Computed values

Compound & Space group & Case & Functional & Remark & E_form [eV/atom] & experiment \\
\hline
MgMnSe2 & No. 115 & - & PET-OMat-S (machine-learned potential) & - & -0.83 & - \\
IrMoO5 & No. 51 & - & DFT-r2SCAN & - & -1.44 & - \\
Ge2C & No. 139 & - & rev-vdW-DF2 & - & 1.31 & - \\
MgZnO2 & No. 156 & P3m1 ordering, 12% unlike pairs & MACE-MPA-0+D3(BJ) (machine-learned potential) & - & -2.21 & - \\
WNbIrPt & No. 25 & - & DFT-r2SCAN & - & -0.43 & - \\
Ru2PtNiSi4 & Pm & - & DFT-PBEsol & - & -0.67 & - \\
ZrPtSe4 & P-3m1 & - & DFT (LDA) & - & -0.89 & - \\
In3PAs2 & No. 5 & C2 ordering, 56% unlike pairs & DFT-r2SCAN & - & -0.39 & - \\
Bi2ScAlO6 & R3 & - & DFT-PBEsol & - & -2.33 & - \\
Pb2SSe & P4mm & - & SevenNet-0 (machine-learned potential) & doubtful: it includes the strain energy of another functional's geometry & -0.55 & - \\
VSiCSn & No. 156 & - & DFT-PBEsol & doubtful: it includes the strain energy of another functional's geometry & 0.74 & - \\
MoB2 & No. 194 & - & DFT-PBE & - & -0.44 & MoB2 (hexagonal, P6/mmm): formation enthalpy = -96.2 kJ/mol (298 K) \\
NaSrMn2F7 & No. 74 & - & PBE+U & - & -3.31 & - \\
Mn2AsCl & No. 99 & - & MACE-MPA-0 (machine-learned potential) & doubtful: it includes the strain energy of another functional's geometry & -0.07 & - \\
nickeline (NiAs) & - & initially P63/mmc & DFT-PBEsol & doubtful: it includes the strain energy of another functional's geometry & -0.31 & formation enthalpy = -72 kJ/mol (hexagonal, 298 K) \\
In4GaSbAs4 & No. 107 & - & SevenNet-l3i5 (machine-learned potential) & - & -0.03 & - \\
CuPt-ordered In2AsSb & R3m & - & DFT-PBEsol & - & -0.11 & - \\
TaNbGe2 & No. 166 & - & DFT (LDA) & - & -0.05 & - \\
CdHgSTe & No. 25 & - & PBE+D4 & - & -0.32 & - \\
InGaZnO4 & No. 74 & initial structure: Imma, form 1 & DFT-PBEsol & - & -1.71 & - \\
Na3SI & R3m & - & PW91 & - & -1.19 & - \\
Ag2CdGeSe4 & P1 & - & PET-OMat-S (machine-learned potential) & - & -0.31 & - \\
Ca2CoO3F & Cmme & - & PBE+U & - & -2.75 & - \\
VNbC2 & P-6m2 & - & DFT (LDA) & doubtful & -0.13 & - \\